According to r²SCAN, an O vacancy near the interface of amorphous La2O3 on amorphous SiO2 (5.8 Å into the amorphous La2O3 from interface 2, at a site bonded to 3 La) (remark: one site in one model; the glass itself may hold the carrier; a lower structure may be missing; the same calculation in HSE06 missed its lab check) has a defect level (+2/+1) above EV of a-La2O3 of 3.16 eV.